DFT results

According to r2SCAN meta-GGA, a vanadium substitutional on Ti in orthorhombic TiSi2 in #70 (rich limits from the elemental reference phases or the onset of spontaneous vacancy formation, neglecting secondary compound phases) (remark: not checked against measurements) has a dissolution energy of V from bulk V (Ti-rich) of 0.29 eV and a dissolution energy of V from bulk V (Si-rich) of -1.30 eV.

According to rev-vdW-DF2, the band of the bend of NH bonded to Al and Si (one mode per cell) at the reacting site after the step N-H* + SiMe3(NMe2) → N-SiMe3* + HNMe2 on AlN(10-10) passivated with one NH2 group on every outermost Al and one H atom on every outermost N (computational cell 0.9 nm² in area) (remark: the product may have lower forms) has a harmonic frequency of 1164 cm⁻¹.

According to r2SCAN + T-matrix and Boltzmann transport, Cr on Mg's site in MgO in Fm-3m (neutral, 4 unpaired electrons, 1e20 defects/cm³) (remark: this method missed its lab check; leaves out scattering by the defect's spin or reorientation; may not be converged in the phonon mesh) has a k_L (T = 300 K, boundary scattering length 20 nm) of 17.3 W/mK, a k_L (T = 300 K, boundary scattering length 100 nm) of 26.4 W/mK and a k_L (T = 300 K, boundary scattering length 1000 nm) of 33.6 W/mK.

According to transition-state theory with Eckart tunneling on PBE0-D3(BJ)//ωB97X-D3(BJ), the gas-phase ligand exchange Ir(cod)Cp + Al(CH3)3 → Ir(CH3)(cod) + Al(CH3)2Cp (cod: 1,5-cyclooctadiene) (remark: not checked against measurements; in ωB97M-V at 300 °C it's limited by the products' separation, so only an upper bound; part of the path wasn't followed, so the barrier may be higher) has a log10 rate constant (cm3 molecule-1 s-1, 100 °C, high-P limit) of -32.3, a log10 rate constant (cm3 molecule-1 s-1, 200 °C, high-P limit) of -27.2, a log10 rate constant (cm3 molecule-1 s-1, 300 °C, high-P limit) of -23.8 and a log10 rate constant (cm3 molecule-1 s-1, 400 °C, high-P limit) of -21.5.